DFT (r2SCAN) gives Hf3Zr2C3N2 (space group Cm) (remark: doubtful: the k-mesh, or the interpolation on it, may be too coarse) a mean density of states in a window of roughly ±0.4 eV centred on EF of 0.209 states/eV per atom.
TM gives In₂GeSTe₂ (space group Fmm2) a calculated band gap of 0.00 eV.
N12 predicts that Zn substituting for Nb in NbAu2 (space group P6/mmm) (1 in 9) has a mean density of states in a window of roughly ±0.4 eV centred on EF of 0.445 states/eV per atom.
PET-MAD-S 1.6 (machine-learned potential) predicts that thallium substituting for potassium in KCuO (space group I4/mmm) (1 out of 12) has a substitution energy of 1.60 eV.
DFT (r2SCAN) predicts that the (11-20) face of 4H-metallic silver (space group P6₃/mmc) (8.6 Å thin film) has a surface energy σ of 1.02 J/m2. Experiment gives Ag (Fm-3m) a mean surface energy of 1.14 J/m².
DFT (r2SCAN) predicts that Au₂Ag₅Zn₄ (space group Cm) has a unit cell dimension a of 9.128 Å, a b-axis lattice constant of 12.28 Å and a cell parameter along the c axis of 9.665 Å.
hybrid DFT (HSE06) predicts that antimony substituting for sulfur (next to 3 Ba and 3 Ca) in Ba₂CaS₃ (space group P-3m1) (1 out of 12) has a calculated width of the largest electronic gap close to EF of 0.895 eV, a calculated energy gap between occupied and unoccupied states of 0.827 eV, a M_tot per cell of 1 μB and a maximum atom-resolved spin moment of 0.462 μB.
WC predicts that a (10-10)-oriented film of Zr₆Ga₂Al (roughly 13 angstroms thick, using the ordered phase's crystallographic axes, outermost gallium atoms replaced by indium) has an electron work function of 3.56 eV.
DFT (r2SCAN) predicts that the (11-20) face of ZrAuCu (space group P-6m2) (13.4 Å thin film) has an electron work function of 4.30 eV.
hybrid DFT (HSE06) predicts that Zn₁₁CdS₂Se₁₀ (space group P1) (short dopant–dopant distance) (remark: doubtful: the reference from which the result counts may be unsound) has a binding energy Eb of the defect pair (negative for attraction) of -0.038 eV.
MEAM (force field) gives CoPt (space group P4/nmm) a C44 of 92.25 GPa, a polycrystalline Poisson's ratio ν (Hill average) of 0.350, a speed of sound (longitudinal, polycrystalline) of 4.597 km s⁻¹, a polycrystalline transverse sound velocity of 2.207 km s⁻¹ and a ΘD (elastic) of 311.6 K.
DFT (LDA) gives the (100) surface of RbICl (space group P-1) (18.3 Å film) a CBM depth below vacuum of 3.77 eV.
DFT (r2SCAN) predicts that the (11-20) face of GaAl₃N₂P₂ (space group P3m1) (8.7 Å thin film) has a surface energy σ of 0.46 J/m2.
hybrid DFT (HSE06) gives the (100) face of TaNbSn (space group I4mm) (3.5 Å thin film) (remark: doubtful: it includes the strain energy of another functional's geometry) a surface energy σ of 2.15 J/m2.
WC gives RhIr₂Te₆ (space group C2/m) (remark: doubtful: it includes the strain energy of another functional's geometry) a ΔHf of -0.36 eV per atom.
r2SCAN+rVV10 gives the (010) face of Y₂IrNi (space group Amm2) (5.8 Å thin film) a mean density of states in a window of roughly ±0.2 eV centred on EF of 0.864 states/eV per atom.